Calculated properties

Calculations on an O vacancy with added NH near the a-La₂O₃/a-SiO₂ interface (0.5 Å into the amorphous La2O3 from interface 1) with TASK (remark: one site in one model; a metastable level in HSE06; the passivant doesn't stay bonded at the defect; includes a wider rearrangement of the stack; its depth differs with its charge; the same calculation in HSE06 missed its lab check) yield a thermodynamic charge-state transition energy (-1/-2) measured from the valence band top of amorphous La₂O₃ of 2.53 eV.